| Compound | Symmetry | Method | Remark | ΔE_mix vs. P-6m2 Ba₂Ga₃Si and P-6m2 Ba₂In₃Si [meV/atom] |
|---|---|---|---|---|
| Ba₄In₃Ga₃Si₂ | Imm2, no. 44 | DFT (PBEsol) | doubtful: the cell and its end members may not have kept one structure | 7.031 |